Calculated properties

We ran r2SCAN on a neutral Zr vacancy (next to 6 Se) in Zr3S2Se4 [P-3m1] (36-atom cell) (remark: doubtful: the moment doesn't fit the electron count, so bands are partly filled on this k-mesh) and found that its total magnetic moment per cell is 3.551 μB and its max. atomic spin moment m_s is 0.379 μB.
When substitutional In on the Si site (In_Si) in ordered Ge0.5Si0.5O2 [I-4] (1 out of 5) is calculated with PBE, the total magnetic moment per cell is 1 μB and the max. atomic spin moment m_s is 0.110 μB.
When substitutional P on the Se site (P_Se) in Bi2O2Se [I4/mmm] (1 out of 5) is calculated with r2SCAN+D3(BJ) (remark: doubtful), the total magnetic moment per cell is 1 μB.
When a neutral Al vacancy in Sc3AlN4 [Cmmm] (32-atom cell) is calculated with LDA (remark: doubtful), the total magnetic moment per cell is 0.253 μB and the max. atomic spin moment m_s is 0.028 μB.
When substitutional Br on the Te site (Br_Te) (next to 1 Al and 3 Cr) in CuCr4AlTe8 [I-4m2] (1 out of 16) is calculated with r2SCAN (remark: doubtful: the moment doesn't fit the electron count, so bands are partly filled on this k-mesh), the total magnetic moment per cell is 24.89 μB and the max. atomic spin moment m_s is 3.364 μB.
We ran r2SCAN on substitutional Sb on the Pb site (Sb_Pb) (4-fold site) in PbZnSSe [P3m1] (1 out of 8) (remark: doubtful: the moment doesn't fit the electron count, so bands are partly filled on this k-mesh) and found that its total magnetic moment per cell is 0.774 μB and its max. atomic spin moment m_s is 0.070 μB.
When substitutional F on the O site (F_O) in ilmenite LiNbO3 (1 out of 24) is calculated with r2SCAN+D3(BJ), the total magnetic moment per cell is 1 μB and the max. atomic spin moment m_s is 0.199 μB.
When a neutral H vacancy (V_H) (11-fold site) in cotunnite-type CaH2 (24-atom supercell) is calculated with revPBE (remark: doubtful), the total magnetic moment per cell is 1 μB and the max. atomic spin moment m_s is 0.133 μB.
When substitutional As on the Se site (As_Se) (site 1 of 4) in Ga2Se2S [P1] (25% As-doped) is calculated with PBE (remark: doubtful), the total magnetic moment per cell is 0.089 μB and the max. atomic spin moment m_s is 0.015 μB.
We ran revPBE on neutral interstitial O (O_i) in Sr3CuFe2O6 [P4/mmm] (48-atom supercell) (remark: doubtful) and found that its total magnetic moment per cell is 26.97 μB.
When substitutional Ba on the Y site (Ba_Y) (site 2 of 2) in ordered YSc0.5In0.5N2 [Cm] (12.5% Ba-doped) is calculated with r2SCAN, the total magnetic moment per cell is 0.930 μB and the max. atomic spin moment m_s is 0.255 μB.
We ran PBE on a neutral Ge vacancy (next to 4 Ge) in SiGe7 [P-43m] (32-atom cell) and found that its total magnetic moment per cell is 0.000 μB and its max. atomic spin moment m_s is 0.000 μB.
We ran PBEsol on a neutral Si vacancy (V_Si) in beta-Si3N4 [P63/m] (28-atom supercell) (remark: doubtful: the moment doesn't fit the electron count, so bands are partly filled on this k-mesh) and found that its total magnetic moment per cell is 3.691 μB and its max. atomic spin moment m_s is 0.350 μB.
We ran PBEsol on a neutral Zn vacancy (V_Zn) in BCT-ZnO (biaxial ε_∥ = +3% on (001), 32 atoms/cell) (remark: doubtful: the moment doesn't fit the electron count, so bands are partly filled on this k-mesh) and found that its total magnetic moment per cell is 1.04 μB and its max. atomic spin moment m_s is 0.167 μB.
We ran HSE03 on Bi substituting for Fe in FeAl2O4 [Fd-3m] (1 in 4) and found that its total magnetic moment per cell is 3.079 μB and its max. atomic spin moment m_s is 3.309 μB.
We ran PBE on substitutional Mn on the Cd site (Mn_Cd) in ordered Cd0.5Hg0.5S [Cm] (25% Mn doping, +0.8% biaxial strain in the (10-10) plane) and found that its total magnetic moment per cell is 5 μB and its max. atomic spin moment m_s is 4.046 μB.
When substitutional N on the C site (N_C) in 2H-SiC (1 out of 24) is calculated with revPBE+D3(BJ) (remark: doubtful), the total magnetic moment per cell is 0.406 μB and the max. atomic spin moment m_s is 0.003 μB.
We ran r2SCAN+rVV10 on substitutional S on the Cl site (S_Cl) (site 1 of 2) in α-MoCl3 (1 out of 24) and found that its total magnetic moment per cell is 1 μB and its max. atomic spin moment m_s is 1.517 μB.
We ran PBE on a neutral Mg vacancy (V_Mg) in ordered Mg0.5Zn0.5O [Pmn21] (32-atom supercell) and found that its total magnetic moment per cell is 2 μB and its max. atomic spin moment m_s is 0.212 μB.
When Au substituting for Cd in PbCdI4 [P3m1] (1 in 4) is calculated with PBE+D3(BJ), the total magnetic moment per cell is 1 μB and the max. atomic spin moment m_s is 0.276 μB.
When substitutional Bi on the Se site (Bi_Se) (site 2 of 2) in ordered CdS0.6Se0.4 [Cm] (16.7% Bi-doped) is calculated with r2SCAN (remark: doubtful), the total magnetic moment per cell is 1 μB.
We ran PBEsol+D3 on N substituting for O in CdIn2O4 [I41/amd] (1 in 16) and found that its total magnetic moment per cell is 1 μB and its max. atomic spin moment m_s is 0.592 μB.
When a neutral Sc vacancy (V_Sc) in orthorhombic LaScO3 [Pnma] (40-atom supercell) is calculated with PBEsol, the total magnetic moment per cell is 3 μB and the max. atomic spin moment m_s is 0.246 μB.
We ran r2SCAN+rVV10 on Fe substituting for Mo in WMoS3Se [P3m1] (1 in 4) and found that its total magnetic moment per cell is 2.093 μB and its max. atomic spin moment m_s is 2.455 μB.
When a neutral C vacancy in magnesite (MgCO3) [R-3c] (30-atom cell) is calculated with PBEsol, the total magnetic moment per cell is 4 μB and the max. atomic spin moment m_s is 1.028 μB.
We ran r2SCAN on substitutional vanadium on the Sn site (site 2 of 2) in HfSn3O8 [C222] (1 out of 12) and found that its total magnetic moment per cell is 1 μB and its max. atomic spin moment m_s is 0.807 μB.
When a neutral Ti vacancy (V_Ti) in rutile TiO2 [P42/mnm] (24-atom supercell) is calculated with PBE, the total magnetic moment per cell is 3.961 μB and the max. atomic spin moment m_s is 0.620 μB.
When substitutional Bi on the W site (Bi_W) in ordered W0.5Mo0.5SSe [P-3m1] (1 out of 6) is calculated with LDA (remark: doubtful), the total magnetic moment per cell is 0.259 μB and the max. atomic spin moment m_s is 0.070 μB.
When a neutral Sn vacancy (V_Sn) in ordered MgSn0.5Ge0.5O3 [R3] (40-atom supercell) is calculated with PBEsol, the total magnetic moment per cell is 4 μB and the max. atomic spin moment m_s is 0.498 μB.
When substitutional N on the O site (N_O) in ThHf2O6 [P-31m] (16.7% N-doped) is calculated with LDA, the total magnetic moment per cell is 1 μB and the max. atomic spin moment m_s is 0.476 μB.
When substitutional Ga on the Sn site (Ga_Sn) (site 1 of 5) in SnC [P3m1] (1 out of 15) is calculated with r2SCAN+D3(BJ) (remark: doubtful), the total magnetic moment per cell is 0.188 μB and the max. atomic spin moment m_s is 0.027 μB.
We ran PBE on substitutional vanadium on the Ti site (site 1 of 3) in ordered Zr0.25Ti0.75O2 [Pm] (1 out of 6) and found that its total magnetic moment per cell is 1 μB and its max. atomic spin moment m_s is 0.970 μB.